DFT results

Formula & Space group & Functional & Remark & Net moment [μB/atom] \\
\hline
In$_4$Sb$_2$S$_9$ & P2$_1$/m & HSE06+D3 & - & 0.0 \\
LaSbS$_3$ & P2$_1$/c & r²SCAN+D4 & - & 0.0 \\
Sr2Nb2O7 & Cmc21 & HSE06 & - & 0.0 \\
Zn$_8$Ga$_{15}$ZrO$_{32}$ & R$\bar{3}$m & r²SCANh & - & 0.0 \\
ZrNi2Rh & P4/mmm & r2SCAN & - & 0.2 \\
germanium diselenide (GeSe$_2$) & P4$_2$/nmc & HSE06+D3 & - & 0.0 \\
Pd$_2$SbTe & P$\bar{6}$m2 & r²SCAN+rVV10 & - & 0.0 \\
ScHfCN & R3m & r2SCAN & - & 0.0 \\
W$_{11}$Mo$_5$ & Pm & r2SCAN & - & 0.0 \\
Bi4MnFe3O12 & P1 & r²SCAN+rVV10 & - & 0.1 \\
Ti$_2$Si & I4/mcm & LDA & - & 0.0 \\
F48 N16 S15 Te1 & No. 8 & HSE06+D3 & - & 0.0 \\
Li$_6$ZnO$_4$ & P4$_2$/nmc & r²SCAN+rVV10 & - & 0.0 \\
DyWB4 & Pbam & HSE06 & 4f moments left out & 0.0 \\
MoCr$_{47}$C$_{48}$ & P$\bar{6}$2m & PBEsol & - & 0.0 \\
W$_2$O$_2$(PO$_4$)(P$_2$O$_7$) & P2$_1$/c & r²SCAN+U & - & 0.0 \\
Ca$_2$Rh$_3$Zn & R$\bar{3}$m & r2SCAN & - & 0.0 \\
TaNb$_8$ & I4/mmm & r2SCAN & - & 0.0 \\
zirconium germanate (ZrGeO$_4$) & P$\bar{4}$2$_1$m & r2SCAN & - & 0.0 \\
TcCd$_8$Zn$_7$Si$_{16}$P$_{32}$ & C2 & r2SCAN & - & 0.0 \\
HoPtSb & F-43m & r2SCAN & 4f moments left out & 0.0 \\
SrSnGeO$_5$ & C2/c & r²SCAN+rVV10 & - & 0.0 \\
Pt$_2$Cu$_7$ & Cmcm & r2SCAN & - & 0.0 \\
BaSm$_2$CoO$_5$ & Immm & r²SCAN+U & 4f moments left out & 0.0 \\